{"compound": "Cu2Mg", "space_group": "R-3m, #166", "system": "point defect Cd_Mg, -1.5% (111) epitaxial strain, dopant fraction 1/8", "method": "DFT-PBEsol", "unit-cell edge length a [Å]": 4.835, "lattice parameter c [Å]": 12.18, "average of the 16 shortest interatomic distances from the doping site [Å]": 2.898, "change in average atomic volume [%]": 0.110}
{"compound": "B4N3P", "space_group": "Cm, #8", "system": "point defect O_N (site 2 of 3), 1 in every 12 substituted", "method": "DFT-PBE", "unit-cell edge length a [Å]": 9.026, "b lattice parameter [Å]": 2.730, "lattice parameter c [Å]": 4.905, "average of the 4 shortest interatomic distances from the doping site [Å]": 1.783, "change in average atomic volume [%]": 1.228}